First-principles data

When ZnCd<sub>2</sub>MgTe<sub>4</sub> (space group Cm) is calculated with MACE-MPA-0 (machine-learned potential), the mean atomic volume is 34.5 Å^3/atom.
We ran optB88-vdW on Ga<sub>2</sub>Pd<sub>5</sub>YLa (space group P4/mmm) and found that its DOS within ~0.4 eV of E<sub>F</sub> is 0.513 states/eV per atom.
When Al<sub>3</sub>Sc<sub>2</sub>SiGe (space group Cm) is calculated with LDA, the formation energy is -0.57 eV/atom.
We ran OFR2 on CuPdHf (110) (space group P4/mmm) (thickness t = 4.7 Å) and found that its DOS within ~0.2 eV of E<sub>F</sub> is 0.689 states/eV per atom.
We ran r2SCAN+SOC on a neutral Y-on-Cu antisite defect (Y(Cu)) in trigonal Cu2YCaGe2 (space group P-3m1) (relative to the pure elements, supercell of 24 atoms) (remark: doubtful: it includes the strain energy of another functional's geometry) and found that its E<sub>form</sub> is 0.91 eV.
We ran HSE06 on CdLiKO<sub>2</sub> (space group C2/m) and found that its calculated energy band gap is 2.63 eV.
When Sn<sub>3</sub>Yb (111) (space group Pm-3m) (thickness t = 10.7 Å) is calculated with HSE06 (remark: 4f levels left out), the calculated energy band gap is 0.00 eV.
We ran r2SCAN on NbVO4 (space group Cmcm) and found that its net spin moment is 0.33 Bohr magnetons per atom.
When a mercury-on-indium substitution (Hg<sub>In</sub>) in InAu<sub>3</sub>Pd (space group C2/c) (substituted fraction x = 1/6) is calculated with r2SCAN, the lattice constant a is 4.084 angstrom, the b lattice parameter is 21.56 angstrom, the lattice constant c is 3.981 angstrom, the average distance from the impurity site to the 12 nearest atoms is 2.933 angstrom and the relative change in mean atomic volume is 0.104 %.
When Bi<sub>2</sub>AsS<sub>2</sub> (010) (space group C2/m) (thickness t = 8.1 Å) is calculated with r2SCAN, the conduction band minimum below the vacuum level is 5.05 eV.
We ran BEEF-vdW on a cobalt-on-nickel substitution (Co<sub>Ni</sub>) in Al<sub>10</sub>NiMo (space group R-3) (substituted fraction x = 1/4) (remark: doubtful: it includes the strain energy of another functional's geometry) and found that its substitution energy is -0.14 eV.
We ran LAK on Hf6TeS (space group I222) and found that its DOS within ~0.4 eV of E<sub>F</sub> is 0.617 states/eV per atom.
When Si substituting for C (next to 3 Ni and 6 Ti) in TiNiC (space group P-62m) (1 in 9) is calculated with r2SCAN, the substitution energy is 0.44 eV.
We ran GAM on a sheet of CoSb2F12 (space group P-1) (2 layers) and found that its conduction band minimum below the vacuum level is 7.42 eV.
We ran PBEsol on Au<sub>3</sub>Li<sub>2</sub>NaC<sub>6</sub> (space group R32) and found that its B<sub>0</sub> is 38 GPa.
We ran HSE06 on a neutral vacant indium site (Va<sub>In</sub>) (site 2 of 3) in BiIn<sub>7</sub>Au<sub>4</sub> (space group P-43m) (periodic cell with 24 atoms) and found that its DOS within ~0.4 eV of E<sub>F</sub> is 0.312 states/eV per atom.
When Mg<sub>3</sub>SiTe (space group Pm-3m) is calculated with PET-OMAD-S (machine-learned potential), the mean atomic volume is 25.0 Å^3/atom.
When a neutral Ir vacancy (site 1 of 3) in YIr3 (space group C2/m) (36-atom cell, Y-rich) is calculated with HSE06 (remark: doubtful: it includes the strain energy of another functional's geometry), the E<sub>form</sub> is 1.09 eV.
We ran r2SCAN+rVV10 on Tl<sub>2</sub>SrS<sub>2</sub> (space group R-3m) and found that its mean atomic volume is 29.0 Å^3/atom.
When Y<sub>4</sub>N<sub>2</sub>S<sub>2</sub>Se (space group C2/m) is calculated with PBEsol, the calculated lowest direct bandgap is 1.297 eV.
When a neutral Os vacancy in Sr2TiOsO6 (space group Fm-3m) (40-atom cell) is calculated with HSE03 (remark: doubtful: the run may have ended in a false, metastable or unconverged electronic or spin state), the DOS within ~0.4 eV of E<sub>F</sub> is 0.310 states/eV per atom.
We ran r2SCAN on a cadmium-on-thallium substitution (Cd<sub>Tl</sub>) in TlKO<sub>2</sub> (space group R-3m) (substituted fraction x = 1/13) and found that its net spin magnetisation per cell is 1 Bohr magnetons and its largest local spin magnetic moment μ<sub>spin</sub> is 0.131 Bohr magnetons.
When a neutral vacant chlorine site (Va<sub>Cl</sub>) in IrNiKCl<sub>6</sub> (space group P312) (periodic cell with 27 atoms) is calculated with r2SCAN (remark: doubtful), the calculated largest energy gap near the Fermi level is 0.831 eV.
We ran r2SCAN on a (11-20) film of CoFeMn<sub>2</sub> (≈7 Å thick, Mn → Cr substitution at the outermost Mn sites) (remark: doubtful) and found that its calculated energy band gap is 0.00 eV.